Task: estimate the PBE+D3(BJ) result for In3SbSe3Te3 (Pm) (on the lattice of Bi3SbSe3Te3) (remark: without LO-TO splitting).
Answer: highest phonon wavenumber at q = 0 (without LO–TO splitting) 175 cm⁻¹

Task: estimate the DFT-PBEsol result for AuRhSn2Zr2 (R3m).
Answer: average electron effective mass 0.97 mₑ

Q: What does DFT-PBEsol give for CaO2STi (P4/mmm)?
A: The average electron effective mass is 0.43 mₑ.

Q: What does DFT-PBEsol give for Ru3Rh (Pm-3m) (+3% biaxial strain in the (110) plane, other dimensions held)?
A: The average nearest-neighbor distance is 2.665 Å, the shortest Ru nearest-neighbour distance is 2.665 Å and the maximum first-shell bond length around ruthenium is 2.745 Å.